DFT results

[PBEsol with a finer k-mesh on r2SCAN+rVV10 geometries] MFM capacitor at V = 0 (film: Pca21 Hf0.5Zr0.5O2 (111), both electrodes: Ru (0001)), 6 cation planes thick, ordered alloy, hcp Ru strained to fit the film, abrupt single-domain model, polarization counted from cubic fluorite, with Al in place of the metal of the electrode's first plane at its top interface, polarized toward the top interface (remark: the same calculation in HSE06 missed its lab check): electron Schottky barrier height with polarization pointing away from the interface = 1.46 eV, conduction-band offset from the electrode Fermi level (P toward the interface) = 1.15 eV, φBp at the interface where P points from the electrode into the film = 2.54 eV, hole injection barrier at the electrode to which the polarization points = 2.85 eV
[rev-vdW-DF2] low-cristobalite SiO2(101) (single-silanol coverage: 4.9 nm⁻²), band of the antisymmetric deformation of CH3 bonded to Mo (2 modes per cell) at the reacting site after the step O-MoCl4* + AlMe3 → O-MoMeCl3* + AlMe2Cl (earlier: MoCl5 binds at O-H and loses Cl as HCl), 1.6 nm² cell (remark: such values missed their lab check in r2SCAN+rVV10; the product may have lower forms): harmonic vibrational frequency (intensity-weighted average) = 1368 cm^-1
[HSE06] zinc-blende BP (F-43m), Er on B's site (remark: not converged with the cell's size): 0–0 transition energy for electron capture starting from charge state +1 = 1.67 eV, reorganization energy for electron capture by the q = +1 defect = 0.14 eV, average phonon energy for electron capture in charge state +1 = 52 meV, Huang–Rhys factor (lower bound) for electron capture in the +1 charge state = 2.7, classical barrier for nonradiative electron capture in the +1 charge state = 4.11 eV, luminescence band maximum for radiative capture of an electron by the defect with charge +1 = 1.53 eV
[RPBE] AlAs (F-43m, no. 216), in biaxial tension in (100), equal strains in the plane, free along its normal (remark: not checked against measurements): theoretical biaxial strength at the first true-stress peak = 11.8 GPa, nominal equibiaxial strain at the stress maximum = 20 %
[rev-vdW-DF2] bare Ir(111) substrate, ordered monolayer of the alkyne C12H5F17 (R-C≡CH → RCC* + ½ H2, R = 1H,1H,2H,2H-perfluorodecyl), 2.24 molecules per nm², 1 per cell (remark: this kind of calculation missed its lab check; such tilts were far too large): tilt angle of the tails relative to the surface normal = 57 deg
[RPBE on rescaled r2SCAN geometries] Al3Ir (P63/mmc), free-standing 1.16 nm thick (0001) film, 9 atomic layers, both faces Al-terminated and cut 1.32 Å above the next Al/Ir layer, 300 K, current along [11-20] (remark: not checked against measurements): ballistic conductance per unit width = 5.92 G₀/nm, conductance per unit cross-section in the ballistic limit = 0.391 ×10¹⁵ S/m², ballistic conductance per unit area normalised by its bulk value = 1.51, (σ/τ)/(σ/τ)_bulk at equal constant τ = 1.75, G↑/(G↑ + G↓) in the ballistic limit (↑ = majority spin) = 67 %
[HSE06] bixbyite Y2O3, substitutional Bi impurity at the Y site, on the Y site with 6 O neighbours at a mean 2.28 Å, net spin 1 μB at charge -1 and 0 μB at charge -2, in a metastable form at charge -2 (remark: one charge is never the lowest (negative U); such barriers missed their lab check, and real ones can be far lower): classical barrier for electron capture at charge state -1 (configuration-coordinate diagram) = 0.01 eV, ΔEb for e⁻ capture (Marcus), initial charge state -1 = 0.01 eV
[ωB97X-D3(BJ)] homogeneous gas-phase step Cu(Me-amd) + OH ⟶ Cu(CH3NC(CH2)NCH3) + H2O, with Me-amd = N,N'-dimethylacetamidinate, Me-amd: N,N'-dimethylacetamidinate: entropy change of the reaction at 298 K and 1 bar = -0.1 J/(mol K), ZPE contribution to the enthalpy of reaction = -2.6 kJ/mol
[r2SCAN+rVV10] hydroxylated monoclinic HfO2(-111) slab carrying 2.3 bridging and 2.3 terminal OH groups per square nanometer, band of the skeletal bend at Mo bonded to Cl and four O (mixed with the skeletal bend at Hf bonded to seven O; one mode per cell) at the reacting site after the step O-H* + MoO2Cl2 → O-MoO2Cl* + HCl, 1.3 nm² cell (remark: the product may have lower forms; less sure, as it couples to atoms that were held): assigned motion's contribution to the vibrational band = 55 %
[r2SCAN] polar orthorhombic (Pca21) ZrO2 with Ce on 12.5% of the cation sites, (001) film at 0% biaxial strain, one quasi-random Zr28Ce4O64 cell, uniform polarization reversal with the polar and spacer layers swapping roles (remark: the same calculation in r2SCAN+rVV10 missed its lab check; real films switch at far lower fields): intrinsic coercive field from the maximum slope of the switching path, forward = 6.6 MV/cm, intrinsic Ec from the steepest slope of the path (backward) = 5.8 MV/cm
[r2SCAN + defect scattering theory] Rh (Fm-3m, no. 225), complex formed by a single vacancy and the N interstitial: residual resistivity per atomic percent in the dilute limit = 4.71 μΩ cm per at.%
[LAK on r2SCAN geometries] amorphous phase of In-Ga-Zn-O with 2:3:1 cation stoichiometry, O atom (neighbours Ga at 1.86 Å (which has 4 O), Ga at 1.95 Å (5 O), In at 2.13 Å (4 O); 3.25 Å from the defect) at an O vacancy holding one H (charge 0; as H on metal; the missing O was bonded to 2 In and 2 Ga; nearest metals Ga at 2.0 Å, Ga at 2.0 Å, In at 2.5 Å, In at 2.5 Å and In at 3.5 Å) (remark: not checked against measurements; a learned potential made the glass; this form is never the stable one in HSE06): ¹⁷O Fermi contact term = -55.5 MHz, principal ¹⁷O HFCC (smallest in magnitude) = -46.2 MHz, principal ¹⁷O hyperfine coupling constant of intermediate magnitude = -46.5 MHz, ¹⁷O hyperfine tensor eigenvalue of greatest magnitude = -73.9 MHz